Formula, Space group, Functional, net magnetization per magnetic atom after relaxation of the spin directions [Bohr magnetons]
KCrS₂, R3̄m, r2SCAN meta-GGA, 3.00
Li₂MgMn₃O₈, R3̄m, r²SCAN+U, 0.00